Simulation summary

Co2ZrSi2 (I4/mmm) was studied in r²SCAN, where its unit cell dimension a equals 3.721 Å, its c-axis lattice parameter equals 9.596 Å, its volumetric mass density equals 6.632 g cm⁻³, its mean nearest-neighbor separation equals 2.357 Å and its Si–neighbour distance averaged over the 5 closest atoms equals 2.251 Å.
BaZn2Bi2 (I4/mmm) was studied in r²SCAN, where its unit cell dimension a equals 5.073 Å, its c-axis lattice parameter equals 11.02 Å, its volumetric mass density equals 8.032 g cm⁻³, its mean nearest-neighbor separation equals 2.910 Å and its Ba–neighbour distance averaged over the 16 closest atoms equals 3.767 Å.
Cs3Cu2I (P4/mmm) was studied in r²SCAN, where its unit cell dimension a equals 4.587 Å, its c-axis lattice parameter equals 12.44 Å, its volumetric mass density equals 4.141 g cm⁻³, its mean nearest-neighbor separation equals 3.377 Å and its nearest-neighbor distance averaged over Cu atoms equals 2.488 Å.
Within GGA-PBEsol, Mn2B (I4/mcm) is found to have a unit cell dimension a of 5.011 Å, a c-axis lattice parameter of 4.063 Å, a volumetric mass density of 7.858 g cm⁻³, a mean nearest-neighbor separation of 2.105 Å and a B–neighbour distance averaged over the 10 closest atoms of 2.120 Å. As measured, it has a = 5.149, c = 4.209 Å (tetragonal) and a density of 7.18 g/cm³ (tetragonal, theoretical density).
SrLaLiSTe2 (Cmcm) was studied in r²SCAN, where its unit cell dimension a equals 4.477 Å, its cell parameter along the b axis equals 14.45 Å, its c-axis lattice parameter equals 10.99 Å, its volumetric mass density equals 4.864 g cm⁻³, its mean nearest-neighbor separation equals 2.791 Å and its Li–neighbour distance averaged over the 4 closest atoms equals 2.662 Å.
ordered WSi0.5Ge1.5 (Amm2) was studied in r²SCAN, where its unit cell dimension a equals 4.662 Å, its cell parameter along the b axis equals 4.662 Å, its c-axis lattice parameter equals 8.085 Å, its volumetric mass density equals 11.60 g cm⁻³, its mean nearest-neighbor separation equals 2.642 Å and its W–neighbour distance averaged over the 10 closest atoms equals 2.687 Å.
Within r²SCAN, SrCaAg (Cmcm) is found to have a unit cell dimension a of 3.877 Å, a cell parameter along the b axis of 18.17 Å, a c-axis lattice parameter of 5.834 Å, a volumetric mass density of 3.807 g cm⁻³, a mean nearest-neighbor separation of 3.187 Å and a Sr–neighbour distance averaged over the 14 closest atoms of 3.770 Å.
Within r²SCAN, Ti3Ge (Pm-3n) is found to have a unit cell dimension a of 5.037 Å, a volumetric mass density of 5.619 g cm⁻³, a mean nearest-neighbor separation of 2.593 Å and a Ti–neighbour distance averaged over the 14 closest atoms of 2.927 Å.
AgCdInS3 (Cm) was studied in HSE, where its unit cell dimension a equals 13.74 Å, its cell parameter along the b axis equals 4.103 Å, its c-axis lattice parameter equals 5.915 Å, its volumetric mass density equals 4.759 g cm⁻³, its mean nearest-neighbor separation equals 2.482 Å and its angle between the a and c axes of the conventional cell equals 115.5 deg.
Within r²SCAN, Sc2ZnS (Cmcm) is found to have a unit cell dimension a of 3.714 Å, a cell parameter along the b axis of 20.91 Å, a c-axis lattice parameter of 3.822 Å, a volumetric mass density of 4.192 g cm⁻³, a mean nearest-neighbor separation of 2.549 Å and a S–neighbour distance averaged over the 6 closest atoms of 2.634 Å.
HfTaSi (Ima2) was studied in r²SCAN, where its unit cell dimension a equals 5.128 Å, its cell parameter along the b axis equals 6.336 Å, its c-axis lattice parameter equals 6.325 Å, its volumetric mass density equals 12.52 g cm⁻³, its mean nearest-neighbor separation equals 2.651 Å and its Ta–neighbour distance averaged over the 15 closest atoms equals 3.083 Å.
RuB (P-6m2) was studied in r²SCAN, where its unit cell dimension a equals 2.859 Å, its c-axis lattice parameter equals 2.847 Å, its volumetric mass density equals 9.216 g cm⁻³, its mean nearest-neighbor separation equals 2.180 Å and its B–neighbour distance averaged over the 6 closest atoms equals 2.180 Å. Measurements on it find a = 2.852, c = 2.855 Å (WC type).
A 2D sheet of NbS2H (bilayer, parallel stacking, S over H) was studied in HSE06+D3, where its unit cell dimension a equals 3.298 Å, its thickness between the outermost atoms equals 9.597 Å and its spacing d between monolayer centers in the bilayer equals 6.354 Å.
CdAs2 (I4_122) was studied in GGA-PBEsol, where its unit cell dimension a equals 7.960 Å, its c-axis lattice parameter equals 4.672 Å, its volumetric mass density equals 5.885 g cm⁻³, its mean nearest-neighbor separation equals 2.533 Å and its Cd–neighbour distance averaged over the 4 closest atoms equals 2.692 Å. In experiments on CdAs2 (I4122), a = 7.95, c = 4.68 Å (tetragonal) and the density is 5.8 g/cm³ (tetragonal).
Within r²SCAN, TaOF2 (P4/mmm) is found to have a unit cell dimension a of 4.074 Å, a c-axis lattice parameter of 3.857 Å, a volumetric mass density of 6.094 g cm⁻³, a mean nearest-neighbor separation of 1.983 Å and a Ta–neighbour distance averaged over the 6 closest atoms of 2.001 Å.
HfZrN2O (I4mm) was studied in HSE, where its unit cell dimension a equals 3.985 Å, its c-axis lattice parameter equals 10.93 Å, its volumetric mass density equals 6.005 g cm⁻³, its mean nearest-neighbor separation equals 2.019 Å and its Zr–neighbour distance averaged over the 5 closest atoms equals 2.111 Å.